First-principles data

Ca2Sn3O8 (calcium tin oxide) (C2/m, No. 12), at 15 GPa; r2SCAN; lowest ω_opt(Γ) (< 0 if imaginary): 116.0 cm-1; orientationally averaged electronic relative permittivity εr,∞: 3.441; long-wavelength index of refraction (isotropic average): 1.855